First-principles data

[r²SCAN] Cs5Bi2 (Ibam), (101) surface plane (remark: perhaps lowered by a distortion): surface energy γ = 0.14 J/m²
[r²SCAN+U] Cu2NiO3 (Pmmn): theoretical min. direct gap = 1.31 eV
[HSE] Mn3FeS6 (Pm): ΔH_f = -0.78 eV atom⁻¹
[r²SCAN] rock-salt NbC (Fm-3m): r2SCAN plasma frequency = 7.66 eV, line resistivity at 8 nm linewidth and 300 K (square cross-section, r2SCAN) = 28.3 micro-ohm cm, r2SCAN electron-phonon resistivity at 77 K in the Ziman approximation = 3.00 micro-ohm cm, τ_Drude (300 K, r2SCAN) = 3.6 fs, r2SCAN relative temperature coefficient of the electron-phonon resistivity, d(ln ρ)/dT, at 300 K = 0.400 % per K, resistivity ratio of the least conductive to the most conductive direction at the r2SCAN level = 1.00